Si4GeSn3 [P2], -3% biaxial strain in the (001) plane / revPBE / electronic DOS in a window of about ±0.2 eV centered on the Fermi energy: 0.036 states/eV per atom
Hf4Mo2BN [P-3m1] / PBE / electronic DOS in a window of about ±0.2 eV centered on the Fermi energy: 0.930 states/eV per atom
Mo<sub>2</sub>SbS<sub>2</sub> [P2<sub>1</sub>/m, #11] / WC / electronic DOS in a window of about ±0.2 eV centered on the Fermi energy: 0.322 states/eV per atom
VHfSSe<sub>3</sub> [P3m1, #156], -1% strain applied along the [11-20] axis / PBE+D3(BJ) / electronic DOS in a window of about ±0.2 eV centered on the Fermi energy: 0.312 states/eV per atom / DOS spin polarization near E<sub>F</sub>: 56.03 % / maximum spin magnetic moment on a single atom: 1.146 μ_B / E<sub>strain</sub>: 0.780 meV atom⁻¹ / uniaxial normal stress (compression negative): -1.089 GPa